First-principles data

Q: What does r2SCAN meta-GGA give for lead bismuth oxyiodide [Cmcm]?
A: The ε∞ (r2SCAN) is 6.16.

Q: What does r2SCAN meta-GGA give for BeTh(BO₃)₂ [C2/c]?
A: The volume is 10.3 Å³/atom.

Q: What does r2SCAN meta-GGA give for Rb₂MgSiO₄ [Cmc2₁]?
A: The enthalpy of formation is -2.61 eV atom⁻¹.

Task: estimate the r2SCAN meta-GGA result for RhPd2CdPb2 [Cmmm].
Answer: total magnetic moment per atom 0.00 μB/atom

Q: What does r²SCAN+rVV10 give for the magnesium gold tin sulfide MgAu₂SnS₄ [I4̄2m]?
A: The enthalpy of formation is -0.45 eV atom⁻¹.

Task: estimate the r²SCAN+rVV10 result for Cs₃AuCN₂ [Pmmm].
Answer: ρ_calc 5.04 g/cm³, decomposition energy (negative if stable) 24 meV per atom and cohesive energy (E_coh) 3.86 eV atom⁻¹

Task: estimate the DFT (PBEsol) result for Zr₅ZnSn₃ intermetallic [P6₃/mcm].
Answer: mean linear thermal expansion coefficient at 300 K (full QHA, PBEsol) 9.4 ppm/K and degree of compensation of positive thermal expansion by NTE modes at T = 300 K, calculated with PBEsol 0.0 %

Task: estimate the G0W0 from r²SCAN result for PtSiS [R3].
Answer: minimum direct G0W0 band gap (r2SCAN starting point) 2.38 eV and offset of the smallest direct gap above the band gap in G0W0 starting from r2SCAN 0.33 eV